We ran r²SCAN on a (1 1 0)-oriented surface of WIr (space group P4/mmm, No. 123) (11.7 Å thin film) and found that its N(E) within ~0.2 eV of E$_{F}$ is 0.644 states/eV per atom. We ran TM on Hf$_{Ti}$ (site 1 of 2) in SrTi$_{4}$O$_{8}$ (space group R$\bar{3}$m, No. 166) (1 of 8 replaced) (remark: doubtful: it includes the strain energy of another functional's geometry) and found that its ΔE$_{sub}$ is -0.57 eV.